Calculated properties

When substitutional B on the Ge site with added H near the GeO₂/Ge(001) interface (at a depth of 3.6 Å in the Ge from interface 1) is calculated with TASK (remark: one site in one model; the same calculation in HSE06 missed its lab check), the Fermi energy relative to the Ge VBM at which charge states 0 and -1 are equally stable is 0.39 eV and the Fermi energy relative to the Ge VBM at which charge states -1 and -2 are equally stable is 0.58 eV.